Calculated properties

compound & space group & case & theory & density of states within about 0.2 eV of the Fermi level [states/eV per atom] \\
\hline
yttrium zirconium germanide (YZrGe) & P4/nmm & (100) slab, 4.1 Å thick film & r2SCAN+SOC & 1.645 \\